Within r2SCAN meta-GGA, Er4YAl15 (R-3m) is found to have a phonon-limited resistivity at 300 K of 18.0 μΩ cm. Within r2SCAN meta-GGA, Ba2O3Sr (P-3m1) (at a temperature of 300 K) is found to have a frequency below which heat is carried in 100 nm grains (50%) of 79 cm-1 and a frequency below which heat is carried in 100 nm grains (90%) of 333 cm-1. hexagonal FeSn (at a temperature of 600 K) was studied in r2SCAN meta-GGA (remark: metallic, and in good metals electrons carry most of the heat; by PBEsol, their part is 24 W/(m K) at 300 K; the lattice part leaves out scattering by electrons, so may be too high), where its lattice thermal conductivity equals 2.8 W/(m K), its isotopically pure lattice thermal conductivity equals 2.9 W/(m K), its lattice thermal conductivity in 100 nm grains equals 2.3 W/(m K), its lattice thermal diffusivity equals 1.3 mm²/s, its isochoric heat capacity equals 2.22 MJ/(m³ K) and its heat capacity weighted anharmonic linewidth percent of frequency equals 3.4. Within HSE06 hybrid DFT, LiBeN (P21/c) is found to have an electronic permittivity of 4.01, a refractive index of 2.00, a birefringence of 0.143, a reflectance below the gap of 0.112 and an electronic polarisability of 3.02 Å³ per formula unit. Within r2SCAN meta-GGA, Gd3O24Y13 (C2) (at a temperature of 300 K) is found to have a cubic forces at classical thermal displacements percent of harmonic of 15, a four phonon percent of heat carrying phonons scattering of 2 and a tunnelling percent of conductivity of 6. Within r²SCAN+U, Co3O4 (Fd-3m) (at a temperature of 300 K) is found to have a lattice thermal conductivity of 70 W/(m K), an isotopically pure lattice thermal conductivity of 70 W/(m K), a lattice thermal conductivity in 100 nm grains of 26 W/(m K), a lattice thermal diffusivity of 23 mm²/s, an isochoric heat capacity of 3.04 MJ/(m³ K) and a heat capacity weighted anharmonic linewidth percent of frequency of 0.32. Experiment gives Co3O4 (Fd-3m) a thermal conductivity of 12.8 W/(m K). Mo2TeSeS2 (P3m1) (at 600 K) was studied in r²SCAN+rVV10 (remark: metallic, and in good metals electrons carry most of the heat; the lattice part leaves out scattering by electrons, so may be too high), where its lattice thermal conductivity (a) equals 26 W/(m K), its lattice thermal conductivity (b) equals 26 W/(m K) and its lattice thermal conductivity (c) equals 0.38 W/(m K). protoenstatite (MgO3Si) was studied in r2SCAN meta-GGA, where its mean phonon frequency (Mg) equals 323 cm-1, its mean phonon frequency (Si) equals 596 cm-1 and its mean phonon frequency (O) equals 520 cm-1. Within r2SCAN meta-GGA, B4La2Rh5 (Fmmm) is found to have a phonon-limited resistivity at 300 K of 47.0 μΩ cm. Within r²SCAN+U+rVV10, MnO8Re2 (C2/m) is found to have a volume of 14.5 Å³ per atom. chalcopyrite ZnSiAs2 (I-42d) was studied in r²SCAN+SOC, where its undoped conductivity over relaxation time (a, 900 K) equals 0.0018 ×10¹⁸ per Ω m s and its undoped conductivity over relaxation time (c, 900 K) equals 0.0019 ×10¹⁸ per Ω m s. Electrons in the conduction band of HfMgN4Sc2 (P2/m) was studied in r²SCAN+SOC (remark: The undoped crystal's own electrons and holes change the coefficient by 10 μV/K or more up to 10¹⁸ per cm³ at 300 K, up to 10¹⁹ at 600 K and up to 10²⁰ at 900 K, and the second set's often at heavier doping and lower temperature too. Those values hang on the gap, and on giving electrons and holes the same relaxation time. r2SCAN usually makes a gap too narrow. HSE06 gives these bands a gap of 0.72 eV), where its Seebeck coefficient at 600 K (doping 1e+18 per cm³) equals -114 μV/K, its Seebeck coefficient at 600 K (doping 1e+19 per cm³) equals -178 μV/K and its Seebeck coefficient at 600 K (doping 1e+20 per cm³) equals -120 μV/K.